First-principles data

gas-phase reaction Y(dmae)3 → Y(dmae)2 + dmae, dmae: 2-dimethylaminoethoxo by r2SCAN-D4//PBE0-D3(BJ) (remark: not checked against measurements; the functionals disagree widely) -> bond dissociation enthalpy, ΔH_298 486.5 kJ mol⁻¹
gas-phase reaction GeF4(NHMe2) → GeF4 + HNMe2 by PBE0-D3(BJ) (remark: not checked against measurements) -> bond dissociation enthalpy, ΔH_298 90.0 kJ mol⁻¹, entropy change of the reaction at 298 K and 1 bar 162 J/(mol K)
gas-phase reaction TaF4(NEtMe) → TaF3(NEtMe) + F by r2SCAN-D4//PBE0-D3(BJ) -> bond dissociation enthalpy, ΔH_298 589.8 kJ mol⁻¹
gas-phase reaction Se(SMe)2 → Se(SMe) + SMe by PBE0-D3(BJ) (remark: not checked against measurements) -> bond dissociation enthalpy, ΔH_298 206.1 kJ mol⁻¹, entropy change of the reaction at 298 K and 1 bar 169 J/(mol K)
the gas-phase reaction InHCl2 → InHCl + Cl by PBE0-D3(BJ) (remark: not checked against measurements) -> bond dissociation enthalpy, ΔH_298 378.3 kJ mol⁻¹, entropy change of the reaction at 298 K and 1 bar 133 J/(mol K)
gas-phase reaction AgCl(NMe3) → AgCl + NMe3 by CCSD(T)//PBE0-D3(BJ) (remark: not checked against measurements) -> bond dissociation enthalpy, ΔH_298 144.3 kJ mol⁻¹
gas-phase reaction Ni(CO)3(PH3) → Ni(CO)3 + PH3 by r2SCAN-D4//PBE0-D3(BJ) (remark: this method missed its lab check) -> bond dissociation enthalpy, ΔH_298 110.3 kJ mol⁻¹
gas-phase reaction HfCl3(OMe) → HfCl2(OMe) + Cl by ωB97M-V//PBE0-D3(BJ) (remark: not checked against measurements) -> bond dissociation enthalpy, ΔH_298 511.3 kJ mol⁻¹, Δ_rG (298 K, 1 bar) 465 kJ mol⁻¹, Δ_rG (500 K, 1 bar) 433 kJ mol⁻¹, Δ_rG (700 K, 1 bar) 401 kJ mol⁻¹